Calculated properties

Crystal & System & Theory & Remark & Result \\
\hline
adsorbed SiH$_{4}$ on clean GaN(10-10) & 1.01 intact molecules per nm² & r2SCAN+rVV10 & at best metastable, as a reacted form is lower in r2SCAN+rVV10 & shortest bond from adsorbate H to surface Ga 1.94 angstrom; largest change in Si–H bond distance upon adsorption 0.038 angstrom \\
Si$_{2}$H$_{6}$ adsorbed on the clean β-Ga$_{2}$O$_{3}$(010) surface & 0.73 intact molecules per nm² & r2SCAN+rVV10 & the surface is metastable, as it has a lower form; at best metastable, as a reacted form is lower in r2SCAN+rVV10 & shortest bond from adsorbate H to surface Ga 1.88 angstrom; largest change in Si–H bond distance upon adsorption 0.038 angstrom; largest Si-Si bond length change upon adsorption 0.000 angstrom \\